r2SCAN run on τ-boride Ni₂₀Al₃B₆ finished: real part of the dielectric function at 633 nm = -4.5, imaginary part of the dielectric constant at a wavelength of 633 nm = 18